DFT results

SrPdSn2Si in I4mm by HSE12s -> calculated band gap Eg 0.00 eV
Ba2 Ca1 Te3 in No. 164 by LC-ωPBE -> calculated band gap Eg 6.80 eV